Simulation summary

Q: What does PBEsol+DMFT give for VMnIrNi [Pmmm] (+1% uniaxial strain along [100])?
A: The highest long-lived on-site d-electron moment in the paramagnetic (PM) phase is 2.292 Bohr magnetons and the highest instantaneous on-site magnetic moment of the d electrons is 2.899 Bohr magnetons.